Formula & System & Method & Remark & Result \\
\hline
normal As–As bond plus one extra S atom near the interface of Al$_2$O$_3$ with As-terminated In$_{0.5}$Ga$_{0.5}$As(001) & 1.2 Å into the In$_{0.5}$Ga$_{0.5}$As from its upper (001) interface with Al$_2$O$_3$, arsenic-terminated (interface 1) & HSE06 hybrid DFT & one site in one model; the passivant doesn't stay bonded at the defect; includes a wider rearrangement of the stack; not checked against measurements & energy released on binding a free S atom, with the defect in charge state +2 both before and after 3.63 eV; energy released on binding a free S atom, with the defect in charge state +1 both before and after 3.71 eV; energy released on binding a free S atom, with the defect in charge state 0 both before and after 3.37 eV; binding energy (BE) relative to gas-phase atomic S (E$_F$ − E$_{VBM}$ = 0 in In$_{0.5}$Ga$_{0.5}$As, positive means bound) 3.53 eV; binding energy with respect to free atomic sulfur for a mid-gap Fermi level in In$_{0.5}$Ga$_{0.5}$As (positive means favourable) 3.37 eV; binding energy with respect to free atomic sulfur for a Fermi level at the In$_{0.5}$Ga$_{0.5}$As conduction-band edge (positive means favourable) 3.37 eV \\
oxygen-vacancy–sulfur complex near the interface of an amorphous HfO$_2$ film on amorphous In$_2$O$_3$ & 2.4 Å into the a-In$_2$O$_3$ from interface 1 & HSE06 hybrid DFT & one site in one model; a lower structure may be missing; the passivant doesn't stay bonded at the defect; a nearby site is lower; a lower state of another sort isn't counted; includes a wider rearrangement of the stack; not checked against measurements & energy released on binding a free S atom, with the Fermi level at the valence-band maximum of amorphous In$_2$O$_3$ 10.59 eV; sulfur binding energy (positive when bound, relative to the free atom) for a midgap Fermi level in amorphous In$_2$O$_3$ 6.51 eV; S binding energy with E$_F$ at the conduction band edge of a-In$_2$O$_3$ (free-atom reference, positive = bound) 2.44 eV \\